Computed values

- monoclinic ZrO2 (space group P21/c), complex formed by Sc replacing Zr and N replacing O, charge +1, spin 1/2, on the O site with 3 Zr at a mean 2.09 Å, about C1 symmetry, nucleus: Zr with 7 O at 2.08 to 2.28 Å, 3.14 Å from the atom with the most spin: HSE06 (remark: the isotropic part is numerically unsure by about 3 MHz; the isotropic part lacks core polarization) zirconium-91 principal hyperfine coupling (smallest in magnitude) -11.3 MHz, A(⁹¹Zr) principal value (middle in magnitude) -11.3 MHz, largest-magnitude principal value of the ⁹¹Zr hyperfine tensor -16.7 MHz